DFT results

ordered Cs0.5Na0.5GaSb4 in Pmn2_1, no. 31, temperature: 300 | Boltzmann equation in r2SCAN+rVV10 | r2SCAN BTE mode-averaged phonon linewidth normalized by frequency at 300 K: 10.68 %
As2CuYZn in P3m1, no. 156 | r²SCAN | V/N: 19 Å³ per atom
NOF3 in P63mc | r2SCAN+rVV10 | ρ_calc: 2.17 g/cm³ | formation energy with respect to competing phases: 7 meV atom⁻¹ | E_coh per atom: 2.66 eV atom⁻¹
AgCdClS in P4/mmm, no. 123 | r2SCANh | magnetic moment per atom: 0.0 μB per atom
Co3Ga16Y4 in P4/mmm, no. 123 | r²SCAN | V/N: 17 Å³ per atom
In3Li3Ni4SnTi4 in R3m, no. 160 | HSE06, on the structure from r2SCAN+rVV10 | HSE06 electronic dielectric constant: 23.27
ordered Mg0.25Cd0.5Zn0.25Sb in Pc, no. 7, temperature: 600, bands: hse06, carriers: holes, doping: 19 | strained cells' stresses (r2SCAN) | longitudinal modulus used as AMSET input: 78 GPa
BaHfSe3 in Pbca | r²SCAN | ρ_calc: 6.33 g/cm³ | formation energy with respect to competing phases: 27 meV atom⁻¹ | E_coh per atom: 5.10 eV atom⁻¹